{"compound": "VCu2", "space_group": "Immm", "method": "r²SCAN", "density of states within about 0.2 eV of the Fermi level [states/eV per atom]": 0.631, "mean Fermi velocity [10⁵ m/s]": 2.735}